Se5S in C2, (20-1) surface plane
functional: r²SCAN+rVV10
surface energy γ: 0.22 J m-2

In7AsP6 in R3, (21-34) surface plane
functional: r²SCAN+rVV10
surface energy γ: 0.83 J m-2